We ran PBE on the (010) surface of TiTa3NbC5 in Imm2 (8.9 Å film) and found that its workfunction is 3.60 eV.
When an atomically thin sheet of monoclinic ZrTaSnS6 in Cm, No. 8 (2 layers) is calculated with PBE+D3(BJ), the workfunction is 5.55 eV.